1. N1 Ti1 (space group Fm-3m), ordered substitutional alloy with Mo occupying 1/8 of the Ti sites, neutral Ti7MoN8 cell of symmetry Fm-3m: r²SCAN (remark: good to about 1 Å³) volume difference from the pure host crystal per molybdenum atom 1.1 Å^3